DFT results

Si(100)-(2×1), with one H on each dimer atom, etch step Br2(g) → Br (held as an anion, near the surface but with no covalent bond to it) + Br (on a further Si and its neighbour Si), with the surface's Si-Si parted (the first reaction of Br2 near the Si-Si dimer bond of (*Si)2(*SiH)SiBr), 1.18 nm² cell; rev-vdW-DF2//r2SCAN+rVV10 (remark: not checked against measurements); reactant adsorption energy (negative if bound) -0.42 eV; ΔE (separated reactants → product) -0.12 eV
clean Ge(111)-(2×2) with adatoms, reaction SiH2Br2(g) → SiH2Br* + Br* (dissociative adsorption; SiH2Br goes to the Ge rest atom and Br to the Ge adatom) at an adatom and the nearest rest atom (bare Ge and bare Ge), surface cell area 1.66 nm²; RPBE//r2SCAN+rVV10 (remark: not checked against measurements); adsorption energy before reaction (negative if bound) 0.25 eV; reaction energy ΔE, separated reactants → product -0.50 eV
α-cristobalite SiO$_{2}$(101) terminated by 4.9 non-geminal single silanol groups per nm², reaction Fe(CO)5 → Fe(CO)4* + CO (neutral ligand's displacement), surface cell area 1.63 nm²; rev-vdW-DF2//r2SCAN+rVV10 (remark: not checked against measurements); adsorption energy before reaction (negative if bound) -0.42 eV; overall reaction energy, from separated reactants to separated products 1.05 eV; energy of the adsorbed products relative to the separated reactants, before desorption 0.82 eV; energy needed to release the adsorbed product into the gas phase 0.23 eV